Calculations on Ta3Si2Ge4 (space group C2) with r2SCAN yield a D(E) averaged from about 0.4 eV below to about 0.4 eV above EF of 0.292 states/eV per atom. With PBE, we obtain for the (110) facet of CuIrNiRu (space group Pmm2, no. 25) (thickness t = 4.4 Å) a surface energy σ of 2.01 J/m^2. Calculations on the (11-20) facet of AlAs4Ga2In (space group R3m, no. 160) (thickness t = 6.2 Å) with AM05 yield an electron affinity of 4.55 eV. With rev-vdW-DF2, we obtain for a free-standing 2D crystal of HfSe4Sn (space group P2/m, no. 10) (1L) a calculated Eg of 0.00 eV. Calculations on Sr2MgH6 (space group P-3m1) with PBEsol yield a calculated Eg^dir of 2.945 eV. With PBEsol, we obtain for the (11-20) facet of CoLiOSe (space group R3m, no. 160) (thickness t = 6.3 Å) a work function Φ of 4.15 eV. With r2SCAN, we obtain for the (11-20) facet of HfN3NbZr (space group P3m1, no. 156) (thickness t = 4.8 Å) a work function Φ of 3.47 eV. With r2SCAN, we obtain for a neutral vacancy on the As sublattice in zinc blende AsGa (space group F-43m, no. 216) (simulation box of 32 atoms) (remark: doubtful) a net μ_spin per cell of 0.333 μ_B and a largest atomic spin magnetic moment of 0.022 μ_B.